Formula & Space group & Method & E_surf [J m⁻²] \\
\hline
HgMgAgTlS4 (110) & I-4, No. 82 & r2SCAN & 0.40 \\